DFT results

CuPt-ordered Ga$_{0.5}$Al$_{0.5}$As was studied in r2SCAN, where its energy to give off solid As equals 0.90 eV per As atom and its mass that the first step gives off as As equals 30.4 %.